First-principles data

formula	symmetry	system	functional	N(E) within ~0.4 eV of E$_F$ [states/eV per atom]
MgSc4CdAl2	R-3m	In substituting for Mg, 1 in 4	LDA	0.683